DFT results

compound; symmetry; functional; result
Cd3Sc; P63/mmc; GGA-PBEsol; density of states within about 0.2 eV of the Fermi energy 0.582 states/eV per atom
CoRh; R-3m; GGA-PBEsol; "density of states within about 0.2 eV of the Fermi energy 1.413 states/eV per atom; avg. Fermi velocity v_F 3.626 10⁵ m/s; largest local magnetic moment (spin contribution) 1.899 μB"